compound & space group & system & theory & remark & mean hole mass in HSE06 [mₑ] \\
\hline
Dy2TeS2 & Immm & - & HSE06 with spin-orbit coupling where it matters, averaged at 300 K, over all directions & without spin-orbit coupling & 0.55 \\
γ-In2Se3 & P61 & - & HSE06 with spin-orbit coupling where it matters, averaged at 300 K, over all directions & - & 1.81 \\
zincblende BP & F-43m & - & HSE06 with spin-orbit coupling where it matters, averaged at 300 K, over all directions & - & 0.43 \\
In7AlSb8 & F-43m & - & HSE06 with spin-orbit coupling where it matters, averaged at 300 K, over all directions & - & 0.35 \\
Cd3BeS4 & I-42m & - & HSE06 with spin-orbit coupling where it matters, averaged at 300 K, over all directions & - & 0.96 \\
HgCd4S5 & R3m & - & HSE06 with spin-orbit coupling where it matters, averaged at 300 K, over all directions & - & 1.05 \\
MgCd2ZnSe4 & I-4 & - & HSE06 with spin-orbit coupling where it matters, averaged at 300 K, over all directions & - & 0.84 \\
CuMg2AlSe4 & Pmn21 & carriers: holes & HSE06 with spin-orbit coupling where it matters, averaged at 300 K, over all directions & - & 1.73 \\